Calculated properties

Compound, Symmetry, System, Functional, Result
wurtzite-derived Zn2PN3, -, uniaxial strain ε = -2% along [100], DFT-r2SCAN, longest P–neighbour distance in the first coordination sphere 1.723 Å; mean transverse strain ε_trans 0.511 %
AlGa3PN3, "Pm, no. 6", uniaxial strain ε = +1.6% along [100], DFT-r2SCAN, longest P–neighbour distance in the first coordination sphere 2.290 Å; mean transverse strain ε_trans -0.304 %
POFCl2, "P21/c, no. 14", external pressure of 2 GPa, r²SCAN+D3(BJ), longest P–neighbour distance in the first coordination sphere 1.535 Å; relative change in volume ΔV/V_0 -12.37 %
Al2PAs, Pmc21, +1.5% uniaxial strain along [100], DFT-r2SCAN, longest P–neighbour distance in the first coordination sphere 2.394 Å; mean transverse strain ε_trans -0.365 %
MoP2, "C2/m, no. 12", "biaxial ε_∥ = -1.5%, (001) plane", DFT-r2SCAN, longest P–neighbour distance in the first coordination sphere 2.722 Å; out-of-plane strain ε_⊥ for the (001) orientation 0.923 %
Ru4Sr2Si2AsP, "Amm2, no. 38", uniaxial strain ε = -2% along [010], DFT-r2SCAN, longest P–neighbour distance in the first coordination sphere 2.301 Å; mean transverse strain ε_trans 0.599 %
Bi3Zn4Ba2P, "C222, no. 21", "biaxial ε_∥ = +3%, (001) plane", DFT-r2SCAN, longest P–neighbour distance in the first coordination sphere 2.629 Å; out-of-plane strain ε_⊥ for the (001) orientation -2.455 %
Ge4RuP4, "P1, no. 1", "biaxial ε_∥ = -1.5%, (001) plane", DFT-HSE06, longest P–neighbour distance in the first coordination sphere 2.376 Å; out-of-plane strain ε_⊥ for the (001) orientation 0.984 %
Ga2Al3PAs4, "Imm2, no. 44", external pressure of 0.5 GPa, DFT-HSE06, longest P–neighbour distance in the first coordination sphere 2.396 Å; relative change in volume ΔV/V_0 -0.636 %
InGa3PSb2As, Pmm2, -3% uniaxial strain along [001], DFT-HSE06, longest P–neighbour distance in the first coordination sphere 2.558 Å; mean transverse strain ε_trans 0.984 %
HgP2, Pna21, -0.75% uniaxial strain along [001], DFT-r2SCAN, longest P–neighbour distance in the first coordination sphere 2.562 Å; mean transverse strain ε_trans 0.231 %
AlIn3PAs3, "Pmm2, no. 25", -, DFT-HSE06, longest P–neighbour distance in the first coordination sphere 2.573 Å
Al3PAs2, "Imm2, no. 44", -, DFT-r2SCAN, longest P–neighbour distance in the first coordination sphere 2.391 Å
Ga4NP2As, "Cm, no. 8", "biaxial ε_∥ = +1.2%, (001) plane", DFT-r2SCAN, longest P–neighbour distance in the first coordination sphere 2.395 Å; out-of-plane strain ε_⊥ for the (001) orientation -0.902 %
Ga2BP3, "Cmc21, no. 36", uniaxial strain ε = +0.75% along [010], DFT-r2SCAN, longest P–neighbour distance in the first coordination sphere 2.054 Å; mean transverse strain ε_trans -0.129 %
Al2In2NP3, "Pmm2, no. 25", uniaxial strain ε = +3% along [010], DFT-HSE06, longest P–neighbour distance in the first coordination sphere 2.525 Å; mean transverse strain ε_trans -0.843 %